Simulation summary

| Compound | Symmetry | Case | Functional | Remark | Result |
|---|---|---|---|---|---|
| K4Er3ScO8 | R-3m | Sc vacancy | r2SCAN with HSE06 band edges | 4f levels left out | (3-/2-) charge transition level above the VBM 2.10 eV; (3-/2-) charge transition level below the CBM 3.40 eV |
| Na₃AsS₃ | #198 | sulfur-site vacancy (V(S)) | HSE06 hybrid DFT | - | (+/2+) charge transition level above the VBM 0.44 eV; (+/2+) charge transition level below the CBM 2.99 eV; (0/+) charge transition level above the VBM 1.77 eV; donor ionization energy (0/+) 1.66 eV |
| Ca₃SbBO₃ | #194 | antimony antisite on the oxygen site (Sb(O)) | r2SCAN with HSE06 band edges | further charges may be stable | (+/2+) charge transition level above the VBM 0.46 eV; (+/2+) charge transition level below the CBM 2.44 eV; (-/+) charge transition level above the VBM 2.02 eV; (-/+) charge transition level below the CBM 0.88 eV |
| ordered Ga₀.₇₅Al₀.₂₅N | #215 | nitrogen-site vacancy (V(N)) | HSE06 hybrid DFT | - | (2+/3+) charge transition level above the VBM 0.48 eV; (2+/3+) charge transition level below the CBM 3.15 eV; (+/2+) charge transition level above the VBM 0.54 eV; (+/2+) charge transition level below the CBM 3.09 eV; (0/+) charge transition level above the VBM 3.32 eV; donor ionization energy (0/+) 0.31 eV |
| Mg₃MoN₄ | #31 | nitrogen antisite on the molybdenum site (N(Mo)) | HSE06 hybrid DFT | - | (2+/3+) charge transition level above the VBM 1.10 eV; (2+/3+) charge transition level below the CBM 3.15 eV; acceptor ionization energy (-/0) 2.54 eV; (-/0) charge transition level below the CBM 1.72 eV |
| CuScHfSe₄ | #74 | scandium antisite on the hafnium site (Sc(Hf)) | r2SCAN with HSE06 band edges | - | acceptor ionization energy (-/0) 0.01 eV; (-/0) charge transition level below the CBM 0.58 eV |
| La2ZnPdO6 | P21/c | interstitial O | r2SCAN with HSE06 band edges | further charges may be stable | (2-/0) charge transition level above the VBM 2.91 eV; (2-/0) charge transition level below the CBM 0.03 eV |
| Cu₂CdGeSe₂S₂ | #42 | substitutional nitrogen on the selenium site (N(Se)) | r2SCAN with HSE06 band edges | - | acceptor ionization energy (-/0) 0.08 eV; (-/0) charge transition level below the CBM 1.14 eV |
| KNaSmTaO₅ | #129 | potassium-site vacancy (V(K)) | HSE06 hybrid DFT | further charges may be stable; 4f levels left out | acceptor ionization energy (-/0) 0.68 eV; (-/0) charge transition level below the CBM 4.39 eV |
| NaPrTe₂ | #227 | interstitial sodium (Naᵢ) | HSE06 hybrid DFT | 4f levels left out | (0/+) charge transition level above the VBM 1.60 eV; donor ionization energy (0/+) 0.02 eV |
| LaAgOTe | #129 | lanthanum antisite on the silver site (La(Ag)) | r2SCAN with HSE06 band edges | - | (+/2+) charge transition level above the VBM 1.32 eV; (+/2+) charge transition level below the CBM 1.07 eV; (0/+) charge transition level above the VBM 1.58 eV; donor ionization energy (0/+) 0.82 eV; acceptor ionization energy (-/0) 1.65 eV; (-/0) charge transition level below the CBM 0.75 eV |
| W₃Te₂Se₄ | #187 | substitutional nitrogen on the tellurium site (N(Te)) | r2SCAN+rVV10 with HSE06 band edges | - | acceptor ionization energy (-/0) 0.71 eV; (-/0) charge transition level below the CBM 0.38 eV |